crystal	symmetry	system	functional	remark	result
RhCl(PF3)2* dissociation into RhCl(PF3)* and PF3* on H-precovered Rh(111) (12.7 H/nm²)	-	slab cell with a surface area of 1.57 nm²	harmonic transition-state theory on RPBE//rev-vdW-DF2	the barrier may be too high, as the path starts above the reactants' lowest state; may be too fast, as any rise to the separated fragments isn't counted	log10 of the forward rate constant in s⁻¹ (200 °C) 2.9; log10 of the forward rate constant in s⁻¹ (300 °C) 4.5; log10 of the forward rate constant in s⁻¹ (400 °C) 5.6; log10 of the reaction probability per collision from the gas (300 °C, if the layer doesn't block it) -3.9
(101) surface of α-cristobalite SiO2 with a single-silanol density of 4.9 nm⁻²	-	O atom (in C9H17N2O3Ti; bonded to C and O) of the adsorbed product of the step O-Ti(C5H5)(NMe2)2* + O3 → O-Ti(NMe2)2(C5H5O3)* (earlier: TiCp(NMe2)3 binds at O-H and loses NMe2 as HNMe2), coverage = 0.61/nm2	r²SCAN ΔSCF on r²SCAN+rVV10 geometries	not checked against measurements; the product may have lower forms	initial-state part of the O 1s shift (relative to O bonded to O in gaseous O3) -0.77 eV
cubic C	Fd-3m	substitutional molybdenum, charge -1, spin 1/2, about D2d symmetry, nucleus: C with 3 C at 1.50 Å and 1 Mo at 1.86 Å, 1.86 Å from the atom with the most spin, mean of 4 alike	r²SCAN on HSE06 geometries	in a test radical the isotropic part was over 25% off the all-electron value	isotropic ¹³C hyperfine coupling a -12.0 MHz; axial ¹³C hyperfine coupling b (A∥ = a + 2b) 0.84 MHz
Al1 N1	-	gallium-on-aluminum substitution adjacent to a nitrogen self-interstitial, charge +3, C1 symmetry, atom: the defect's N, with 1 N and 1 Al as neighbours	r2SCAN	the structure may be metastable in r2SCAN	on-site force constant (stiffest axis, with all other atoms held) 115.7 eV/Å²; on-site force constant (middle axis, with all other atoms held) 4.82 eV/Å²; on-site force constant (softest axis, with all other atoms held) 4.20 eV/Å²
the reaction CH3NH* → CH3N* + H* on Mo/Si-terminated tetragonal MoSi2(110)	-	-	r²SCAN+rVV10//rev-vdW-DF2	the same calculation in rev-vdW-DF2 missed its lab check	activation barrier from the adsorbed reactant 1.02 eV
orthorhombic C1 Mo2	Pbcn	gallium-on-molybdenum substitution, chemical-potential range limited by precipitation of the pure elements or by vacancies forming spontaneously, without other compounds as competing phases	RPBE on r²SCAN geometries	not checked against measurements	solution energy (Mo-rich, Ga from bulk Ga) 1.80 eV; solution energy (C-rich, Ga from bulk Ga) 1.53 eV
thermal ALD of W on W(110) from WBr5, then SiH(CH3)3	-	doses: 10 Pa for 2 s then 100 Pa for 10 s, with 5 s purges	a mean-field microkinetic model on r²SCAN+rVV10//rev-vdW-DF2 (worse than guessing on published processes)	this model missed its lab check; saturation is unsure, as dense layers rebuild the surface; no growth of W, with solid C favoured; that may be false, as this functional puts deposition too far uphill	net W growth per cycle (100 °C) 0.00 atoms/nm²; net W growth per cycle (200 °C) 0.00 atoms/nm²; net W growth per cycle (300 °C) 0.00 atoms/nm²; net W growth per cycle (400 °C) 0.00 atoms/nm²
HfF4(-111) facet	-	reaction Hf* + F* + H(Me2amd)(g) → Hf(Me2amd)* + HF(g) (Me2amd = N,N'-dimethylacetamidinate) at a top Hf atom (originally bonded to 6 F), 1.78 nm² slab cell	r²SCAN+rVV10	not checked against measurements	reaction energy of the ligand's uptake -0.58 eV
the gas-phase ligand exchange Ir(acac)(CO)2 + AlH(CH3)2 → IrH(CO)2 + Al(acac)(CH3)2	-	acac: acetylacetonate	transition-state theory with Eckart tunneling on ωB97M-V//ωB97X-D3(BJ)	not checked against measurements; a lower saddle may exist; overstated, as the saddle lies below the reactants	log10 of the rate constant in cm³ molecule⁻¹ s⁻¹ (100 °C, high-pressure limit) -9.5; log10 of the rate constant in cm³ molecule⁻¹ s⁻¹ (200 °C, high-pressure limit) -9.8; log10 of the rate constant in cm³ molecule⁻¹ s⁻¹ (300 °C, high-pressure limit) -10.6; log10 of the rate constant in cm³ molecule⁻¹ s⁻¹ (400 °C, high-pressure limit) -11.2
Si0.5Ge0.5(100)-(2×1) with one H per dimer atom, after F substitution of 0.8 H per nm²	-	1.23 nm² slab cell	r²SCAN+rVV10	from a provisional projection; one random arrangement of the alloy	mean ICOHP of the intact back bonds to Ge before the modification (surface Si bonded to 1 F of the added atoms) -5.31 eV; mean ICOHP of the intact back bonds to Ge after the modification (surface Si bonded to 1 F of the added atoms) -5.43 eV
the gas-phase ion-pair formation e⁻ + SiF3(hmds) → SiF2(hmds)⁺ (rearranged) + F⁻ + e⁻	-	hmds: bis(trimethylsilyl)amido	r²SCAN-D4//ωB97X-D3(BJ)	not checked against measurements	thermochemical threshold energy at 0 K 9.05 eV
SrTiO3 in the amorphous state	-	reaction Sr-O + H2 → Sr-H + H-O of one molecule with one Sr-O bond, single 2.54 Å bond chosen for low E_TS, 7 O around the attacked Sr, 1 Ti and 3 Sr around the leaving O, whose other bonds make 100°, 104° and 146° with this one	PBE0-D3(BJ) on r²SCAN+rVV10 geometries	barely checked against measurements; a learned potential made the glass; other bonds change too; probably about 0.2 eV too low, to judge by coupled cluster on molecules; the search is unsure in glasses with a metal; reducing the cations instead may be far more favourable; includes the molecule's move from another atom, where it may react more easily; the attacked bond doesn't fully break	activation barrier (from the molecule's lowest state beside the bond) 0.22 eV
gaseous Fe(allyl)2	-	name: bis(allyl)iron	CCSD(T)//ωB97X-D3(BJ)	not checked against measurements	vertical ionization energy 7.17 eV; adiabatic ionization energy (the cation is rearranged) 6.68 eV
baddeleyite (ZrO2)	-	molybdenum-on-zirconium substitution, charge 0, spin 1, about C1 symmetry, nucleus: O with 3 Zr at 2.17 to 2.27 Å, 1 Mo at 2.20 Å and 1 O at 2.50 Å, 2.2 Å from the atom with the most spin	HSE06	-	principal ¹⁷O hyperfine value (smallest in size) 0.25 MHz; principal ¹⁷O hyperfine value (middle in size) -1.53 MHz; principal ¹⁷O hyperfine value (largest in size) 5.31 MHz; core-polarization part of the isotropic ¹⁷O hyperfine coupling 0.04 MHz
In2O3 in the amorphous state	-	O atom (bonded to 3 In; 2.18 Å from the defect) at interstitial H (charge -1; as a hydroxyl; nearest metals In at 2.6 Å, In at 2.7 Å, In at 2.7 Å, In at 2.9 Å and In at 3.5 Å)	r2SCAN	not checked against measurements; a learned potential made the glass; it may ionize in a larger cell; metals trap two of the electrons, and in HSE06 such forms are almost never as stable as charge +1; includes a lasting rearrangement of the glass; without the cell's charged background, about 0.2 eV higher per unit of positive charge; with the core hole its sign may differ	initial-state O 1s binding-energy shift (relative to its element's mean in the defect-free film) -0.18 eV; initial-state O 1s binding-energy shift (relative to the same atom without the defect) -0.15 eV
rearranged form of bare β-Si3N4(0001), after adsorbing 9.3 H per nm²	-	removal of one surface atom as NH3(g), 1.50 nm² cell	HSE06//r²SCAN+rVV10	not checked against measurements; a rebuilt layer, which a real surface needn't reach; an upper bound	removal energy (at the easiest site found, with any ligands taken from the surface) 5.18 eV